copper(II) carbodiimide [R3̄m] by RPA@r²SCAN -> energy of formation 0.5 eV per atom